We ran LAK ΔSCF on r2SCAN geometries on a Hf atom (bonded to 6 O at 2.03 to 2.29 Å; 2.2 Å from the defect's centre; 3.2 Å into the monoclinic HfO2(010) from the electrode's outer plane) at an O vacancy (4.3 Å into the monoclinic HfO2(010) from the electrode's outer plane) in a stack of metal-insulator-metal stack (monoclinic HfO2(010), Mo(110) electrodes, O excess of 5.6 atoms/nm²) (remark: atoms' shifts narrowly missed their lab check; one small model of the interface; a lower structure may be missing; the shift's zero is unsure by a few tenths of an eV; the frozen core made Hf's shifts 21% too large in test molecules) and found that its Hf 4f core-level binding-energy shift ΔEB from the mean peak position 3 to 5.5 Å from the metal in monoclinic HfO2(010) with the defect absent is -0.56 eV.
We ran optB88-vdW//rev-vdW-DF2 on atomic O on CHC-precovered Rh(211) (3.7 CHC/nm²) (1.07 nm² cell) (remark: the same calculation in rev-vdW-DF2 missed its lab check on clean surfaces) and found that its formation energy (reference species: H2O(g), H2(g)) is 0.38 eV and its adsorption energy difference from the bare surface (positive if weaker) is 0.34 eV.
When the point defect Co_i in zinc-blende Si0.5Ge0.5 (F-43m, cubic) (an ordered alloy, charge 0, spin 3/2, about Td symmetry, nucleus: Ge with 4 Si at 2.40 to 2.43 Å and 1 Co at 2.80 Å, 2.8 Å from the atom with the most spin, mean of 6 alike) is calculated with HSE06 (remark: the isotropic part lacks core polarization), the ⁷³Ge Fermi contact hyperfine interaction is -6.56 MHz and the anisotropic ⁷³Ge hyperfine coupling constant b (A∥ = a + 2b) is 0.10 MHz.
When an O atom (bonded to 3 Ga at 1.81 to 1.97 Å) in amorphous Ga-Zn-O with Ga:Zn = 2:1 (defect-free, quenched sample 8) is calculated with r²SCAN (remark: such values missed their lab check; a learned potential made the glass), the ¹⁷O NMR quadrupolar coupling parameter C_Q is 4.71 MHz and the asymmetry ηQ of the quadrupole coupling tensor is 0.45.
We ran r²SCAN on the Si_2Ge≡Ge• dangling bond with added O, near the SiO2/relaxed Si0.5Ge0.5(001) interface (0.9 Å into the Si0.5Ge0.5 from interface 1) (remark: one site in one model; the site was built around H, so may be tight; a lower structure may be missing; the passivant also bonds to other atoms; its rebonding leaves an atom further out short of a bond; not checked against measurements) and found that its reaction energy ΔE of passivation by atom exchange with O2 molecules, for a Fermi level in the middle of the Si0.5Ge0.5 band gap (ΔE < 0 if exothermic) is -3.32 eV and its passivation reaction energy (negative if exothermic) from H2O, releasing H2 (Fermi level at mid-gap of Si0.5Ge0.5) is -0.84 eV.
We ran r2SCAN with a full core hole on an O atom (neighbours Ga at 1.93 Å (which has 4 O), Zn at 1.98 Å (4 O), In at 2.27 Å (5 O), In at 2.31 Å (6 O); 2.77 Å from the defect) at an O vacancy (charge +2; the missing O was bonded to 2 In, 1 Ga and 1 Zn; nearest metals In at 1.9 Å, Ga at 2.0 Å, In at 2.6 Å, In at 2.9 Å and Zn at 3.2 Å) in amorphous mixed oxide of indium, gallium and zinc in the atomic proportions 3:1:2 (1 eV broadening, energy scale calibrated to ZnO's measured peak) (remark: not checked against measurements; a learned potential made the glass; includes a lasting rearrangement of the glass) and found that its σ_peak of the O K-edge absorption (single peak) is 1.08 Mb.
We ran HSE06 on r2SCAN geometries on an O atom (bonded to 2 In and 1 Ga at 1.81 to 2.17 Å) in amorphous In-Ga oxide (In:Ga = 2:1) (defect-free, quenched sample 5) (remark: such values missed their lab check; a learned potential made the glass) and found that its ¹⁷O NMR quadrupolar coupling parameter C_Q is 3.28 MHz.
We ran r²SCAN on the v_O–Sr_La complex in hexagonal lanthanum oxide (in its lowest form at each charge) (remark: the supercell may bias an open shell's anisotropy; not checked against measurements) and found that its lowest eigenvalue of the elastic dipole tensor in charge state 0 (positive for lattice expansion) is 2.2 eV, its intermediate eigenvalue of the elastic dipole tensor in charge state 0 (positive for lattice expansion) is 5.7 eV and its largest principal value of the elastic dipole tensor in charge state 0 (positive for lattice expansion) is 6.4 eV.
We ran RPBE on MeOH adsorbed on bare Re(0001) (coverage 0.95 per nm², intact) (remark: the same calculation in r2SCAN+rVV10 missed its lab check) and found that its adsorption energy E_ads (negative = exothermic) is -0.19 eV.
We ran LAK on r2SCAN geometries on an O atom (neighbours Ga at 1.83 Å (which has 4 O), Zn at 1.93 Å (4 O), Zn at 1.98 Å (4 O); 2.61 Å from the defect) at interstitial H (charge -1; as H on metal; nearest metals Ga at 1.6 Å, Ga at 2.0 Å, Ga at 2.9 Å, In at 3.0 Å and Zn at 3.3 Å) in amorphous mixed oxide of indium, gallium and zinc in the atomic proportions 1:3:6 (remark: such values missed their lab check; a learned potential made the glass; usually not the lowest form at this charge) and found that its ¹⁷O NMR quadrupolar coupling parameter C_Q is 5.49 MHz and its asymmetry ηQ of the quadrupole coupling tensor is 0.35.
When dissolved Al in HfB2 (hafnium diboride) (P6/mmm, hexagonal) (rich limits set by the pure elements or spontaneous vacancies, ignoring other compounds) is calculated with PBEsol on r2SCAN geometries (remark: not checked against measurements; may not be converged with the cell's size; this route is in doubt), the equilibrium interstitial diffusion activation energy Q in the Hf-rich limit, measured from its lowest-energy site is 10.96 eV and the equilibrium interstitial diffusion activation energy Q in the B-rich limit, measured from its lowest-energy site is 12.95 eV.
We ran HSE06 on r2SCAN geometries on an O atom (bonded to 2 In and 1 Ga; 2.53 Å from the defect) at interstitial H (charge -1; as H on metal; nearest metals Ga at 1.8 Å, In at 2.1 Å, In at 2.3 Å, In at 3.0 Å and Ga at 3.3 Å) in amorphous In-Ga-O with In:Ga = 1:1 (remark: such values missed their lab check; a learned potential made the glass; usually not the lowest form at this charge) and found that its ¹⁷O NMR quadrupolar coupling parameter C_Q is 6.02 MHz.
When an O atom (bonded to 3 In; 3.79 Å from the defect) at interstitial H (charge -1; as a hydroxyl; nearest metals Zn at 2.2 Å, In at 2.3 Å, In at 2.6 Å, In at 2.8 Å and In at 3.4 Å) in amorphous In-Zn oxide (In:Zn = 5:1) is calculated with LAK on r2SCAN geometries (remark: such values missed their lab check; a learned potential made the glass; it may ionize in a larger cell; metals trap two of the electrons, and in HSE06 such forms are almost never as stable as charge +1), the ¹⁷O NMR quadrupolar coupling parameter C_Q is 5.13 MHz.
When the gas-phase dissociative electron attachment e⁻ + Mg(OH)(dmap) → Mg(dmap) + OH⁻ (dmap: 1-dimethylamino-2-propoxo) is calculated with ωB97M-V//ωB97X-D3(BJ) (remark: not checked against measurements), the 0 K thermochemical threshold energy is 3.29 eV.
When the Fe_Ga–Be_Ga complex in β-gallium oxide (C2/m, monoclinic) (charge -1, spin 5/2, on the Ga site with 4 O at a mean 1.84 Å and the Ga site with 6 O at a mean 2.00 Å, about C1 symmetry, nucleus: O with 3 Ga at 1.86 to 2.08 Å and 1 Fe at 2.07 Å, 2.07 Å from the atom with the most spin) is calculated with DD-PBE0 on HSE06 geometries, the ¹⁷O hyperfine coupling (Axx + Ayy + Azz)/3 is -9.82 MHz, the anisotropic ¹⁷O hyperfine coupling constant b (A∥ = a + 2b) is -2.77 MHz, the ¹⁷O quadrupolar coupling constant CQ is -2.58 MHz and the site spin magnetisation (Voronoi-cell integration) is 0.079 electrons.
When an N atom (in NH2; bonded to 2 H, and to 2 Ni of the surface; one of 2 alike) of the adsorbed product of the step N2H4 → NH2* + NH2* (N2H4 dissociates at its N-N bond) on pristine nickel (111) substrate (coverage 1.20 per nm²) is calculated with PBEsol ΔSCF on r2SCAN+rVV10 geometries (remark: the product may have lower forms), the binding energy of the N 1s photoemission line (zero at the Fermi level, calibrated using one measured line) is 397.95 eV.
We ran r2SCAN+rVV10 on r2SCAN geometries on an Co atom inserted into amorphous Y2Si2O7 (Fermi level at mid-gap) (remark: not checked against measurements; a learned potential made the glass) and found that its stable charge state q is 2 e.
When the reaction O-Cu(acac)* + H2O → O-Cu(OH)* + Hacac (co-reactant's ligand exchange; following O-H* + Cu(acac)2 → O-Cu(acac)* + Hacac; the grafted Cu is bonded to one O of the surface) on hydroxylated (101) surface of α-cristobalite SiO2, 4.9 OH nm⁻², all single silanols (1.63 nm² cell) is calculated with HSE06-D3(BJ)//r2SCAN+rVV10 (remark: r2SCAN+rVV10 missed its lab check on barriers; a higher saddle may lie on the way; the saddle may be that of another motion), the activation barrier from the adsorbed state is 1.21 eV, the ETS relative to separated reactants is 0.31 eV, the reverse barrier from the adsorbed products is 0.08 eV and the energetic span of the reaction path, desorption included (largest rise from any state to a later one) is 1.89 eV.
We ran DD-r2SCAN on the v_C–v_C complex in C (carbon) (Fd-3m, cubic) (net spin 0 μB at charge +2 and 1 μB at charge +1) and found that its (2+/+) double donor level above the valence band is 0.18 eV and its (2+/+) double donor level below the conduction band is 5.40 eV.
When the gas-phase reaction [GaMe2(OAc)]2 → 2 GaMe2(OAc) is calculated with a collision-limit estimate on ωB97M-V//PBE0-D3(BJ) (remark: not checked against measurements), the common logarithm of an upper bound on the high-pressure-limit rate constant in s⁻¹ at 200 °C is 10.1, the common logarithm of an upper bound on the high-pressure-limit rate constant in s⁻¹ at 300 °C is 11.7 and the common logarithm of an upper bound on the high-pressure-limit rate constant in s⁻¹ at 400 °C is 12.7.
We ran harmonic transition-state theory on RPBE//rev-vdW-DF2 on the cleavage of CH3CH(CH3)NC(CH2)NC(CH2)CH3* into CH3C(CH2)NC(CH2)NC(CH3)CH3* and H* on Al/Cu-terminated η2-CuAl(001) (setting with b shortest and a longest) and found that its lg(k_fwd/s⁻¹) at 200 °C is -0.3, its lg(k_fwd/s⁻¹) at 300 °C is 2.0, its lg(k_fwd/s⁻¹) at 400 °C is 3.7 and its lg(k_rev/s⁻¹) at 300 °C, site-normalised, unit coverages is 8.1.
When a regular C-C bond with added H and OH near the interface of SiO2 on the polar faces of 4H-SiC (model 4) (1.1 Å into the 4H-SiC from interface 1, the Si face, (0001), of 4H-SiC against SiO2) is calculated with HISS (remark: one site in one model; the defect moves or rebonds away from this site; a lower structure may be missing; its depth differs with its charge; not checked against measurements), the binding energy (positive if bound) relative to a free H atom and a free OH radical (charge +1 before and after) is 5.02 eV.
We ran r2SCAN+rVV10 on a Cl atom (in BClHO; bonded to B; accepting an H bond from O) of the adsorbed product of the step O-BCl2* + H2O → O-BCl(OH)* + HCl (earlier: BCl3 binds at O-H and loses Cl as HCl) on amorphous InGaZnO4 with 6.9 OH groups/nm² (coverage 0.86 per nm²) (remark: one small patch, and a learned potential made the glass; the surface is metastable, as it has a lower form; the product may have lower forms) and found that its interatomic distance between bonded Cl and B atoms is 1.83 angstrom, its H-to-acceptor distance in the hydrogen bond received from oxygen is 2.49 angstrom and its vertical offset Δz from the highest non-H atom of the pre-adsorption surface is 1.2 angstrom.
When N on O's site next to N on O's site in rutile SnO2 (P42/mnm) (charge 0, spin 1, about C2h symmetry, nucleus: Sn with 5 O at 2.03 to 2.08 Å and 1 N at 2.10 Å, 2.1 Å from the atom with the most spin, mean of 2 alike) is calculated with HSE06 (remark: the isotropic part lacks core polarization), the A(¹¹⁹Sn) principal value (smallest in magnitude) is 149 MHz, the intermediate-magnitude principal value of the ¹¹⁹Sn hyperfine tensor is 152 MHz and the tin-119 hyperfine tensor eigenvalue with the largest absolute value is 164 MHz.
When Si2H6 adsorbed on Si-terminated IrSi(011) (axes b < a < c) precovered with 7.6 Si per nm² (1.57 nm² cell) is calculated with rev-vdW-DF2 (remark: this method missed its lab check on clean surfaces), the E_ads (negative if bound) is -0.45 eV.
When Re on Ca's site in CaF2 (Fm-3m) is calculated with DD-RSH-CAM, the d_min(Re–F), q = +4 is 1.89 angstrom, the displacement of Re from the lattice site in charge state +4 is 0.02 angstrom, the d_min(Re–F), q = +3 is 1.98 angstrom, the displacement of Re from the lattice site in charge state +3 is 0.00 angstrom, the d_min(Re–F), q = +2 is 2.05 angstrom and the displacement of Re from the lattice site in charge state +2 is 0.00 angstrom.
When a single palladium adatom at an A-type step, with its square microfacet, on Cu(111) is calculated with r2SCAN+rVV10 (remark: this method missed its lab check on metal adatoms), the Ead at the lower side of the step edge (isolated-atom reference, negative = stable) is -4.486 eV.
We ran PBE0-D3(BJ)//ωB97X-D3(BJ) on the gas-phase ion-pair formation e⁻ + Zr(NMe2)(OH)3 → Zr(OH)3⁻ + NMe2⁺ (rearranged) + e⁻ (remark: not checked against measurements) and found that its 0 K thermochemical threshold energy is 9.22 eV.
When the gas-phase ion-pair formation e⁻ + V(NtBu)I3 → V(NtBu)I2⁺ + I⁻ + e⁻ is calculated with PBE0-D3(BJ)//ωB97X-D3(BJ) (remark: not checked against measurements), the 0 K thermochemical threshold energy is 7.36 eV.
When Ir on Zn's site in MgZn7Se8 (F-43m) (an ordered alloy, on the 4b site with 4 Se neighbours at a mean 2.47 Å) is calculated with r²SCAN, the Bader charge of the Ir atom in charge state +2 is 0.31 e, the Bader charge of the Ir atom in charge state +1 is 0.29 e, the Bader charge of the Ir atom in charge state 0 is 0.26 e and the Bader charge of the Ir atom in charge state -1 is 0.04 e.
When an N dangling bond (backed by two Si) with added F near the interface of Si3N4 on the polar faces of GaN (1.8 Å into the amorphous Si3N4 from interface 2, the N face, (000-1), of GaN against Si3N4) is calculated with TASK (remark: one site in one model; one charge is only metastable; the glass itself may hold the carrier; a lower structure may be missing; the passivant doesn't stay bonded at the defect; the defect moves or rebonds away from this site; a nearby site is lower; a lower state of another sort isn't counted; the same calculation in HSE06 missed its lab check), the defect transition level (0/-1) above EV of GaN is -0.34 eV.
When TaI2 adsorbed on Al-terminated Al3Ta(110) precovered with 9.3 C per nm² (1.4 nm² cell) is calculated with optB88-vdW//rev-vdW-DF2 (remark: the same calculation in rev-vdW-DF2 missed its lab check on clean surfaces; the surface itself rearranges; the layer rearranges into a lower form than its reference; a pose with a barely broken bond is lower; an adsorbed state may be short-lived; the layer has a lower arrangement that the search missed; the search may have missed a lower arrangement of the layer; may include a further rebuilding of the surface), the formation energy referenced to solid Ta and gas-phase HI and H2 is -4.33 eV.